Simulation summary

compound	space group	system	functional	remark	result	experimental value
orthorhombic Ti2CuAl	#47	-	PET-OMat-S (machine-learned potential)	-	volume per atom 15 Å^3/atom	-
tetragonal Ni2CoPtAl4	#123	-	MACE-MPA-0 (machine-learned potential)	without LO-TO splitting	highest-frequency Γ mode without LO–TO splitting 352 1/cm	-
Li2MnTa3O8	R3m	+3% uniaxial strain along [0001], other dimensions held	rSCAN	-	total magnetic moment per atom 0.3 μB/atom	-
NbMoO5	Amm2	at 6 GPa	DFT-PBE	-	longest O–neighbour distance in the first coordination sphere 2.077 Å; volume change -3.098 %	-
tetragonal Ca4P2O	#139	-	DFT-PBEsol	without LO-TO splitting	highest-frequency Γ mode without LO–TO splitting 459 1/cm	-
w-BN	#186	-	MACE-MPA-0 (machine-learned potential)	-	bulk elastic modulus 401 GPa	bulk modulus 400 GPa (wurtzite, 300 K)
tetragonal LuAgS2	#141	+1.6% biaxial strain in the (100) plane, other dimensions held	DFT-PBEsol	-	lowest Γ-point phonon frequency excluding acoustic modes (imaginary reported as negative) -38.55 1/cm	-
hexagonal Li6NAs	#187	-	DFT-PBE	doubtful: it includes the strain energy of another functional's geometry	E_f -0.4 eV/atom	-